Computed values

Li2(N3)Cl in P21/m was studied in DFT-PBE, where its energy of formation equals -0.69 eV per atom.

Within r²SCAN+rVV10, AgBiTe2 in R-3m is found to have an energy of formation of -0.18 eV per atom.

CdTe in I4/m was studied in DFT-PBE, where its energy of formation equals -0.37 eV per atom. In the lab, CdTe (F-43m) shows a formation enthalpy of -102 kJ/mol (293 K).

Within DFT (r2SCAN), MgOsSi2 in Cmcm is found to have an energy of formation of -0.33 eV per atom.

Cs2Mg2Te3 in C2/m was studied in HSEsol, where its energy of formation equals -1.16 eV per atom.

Within PBE+U, BiFeO3 in Pbam is found to have an energy of formation of -1.55 eV per atom.

Within DFT-PBE, AuDyInPt in P42/mmc is found to have an energy of formation of -0.80 eV per atom.

C2Li2O6Zn in P-1 was studied in r²SCAN+rVV10, where its energy of formation equals -1.84 eV per atom.

Within DFT (r2SCAN), SrMo2Ge2 in I4/mmm is found to have an energy of formation of -0.24 eV per atom.

CoF4Tl in P4/mbm was studied in r²SCAN+U, where its energy of formation equals -2.13 eV per atom.

Li2Lu2O5Rb2 in P3m1 was studied in r²SCANh, where its energy of formation equals -2.61 eV per atom.

NbRbS2 in P63/mmc was studied in DFT (r2SCAN), where its energy of formation equals -1.34 eV per atom.

SrMgAl in Pnma was studied in DFT (r2SCAN), where its energy of formation equals -0.16 eV per atom.

CrNaTe2 in Fd-3m was studied in DFT-PBE, where its energy of formation equals -0.47 eV per atom.

Within r²SCAN+rVV10, ClI3Pt in P-1 is found to have an energy of formation of -0.29 eV per atom.

Within DFT (r2SCAN), H4MgTa2 in C2/m is found to have an energy of formation of -0.22 eV per atom.